When Rb2YScSe4 (space group P2/m) (-1.2% uniaxial strain along [001]) is calculated with r²SCAN, the energy relative to the unstrained cell is 0.864 meV/atom and the uniaxial stress, positive in tension is -0.794 GPa.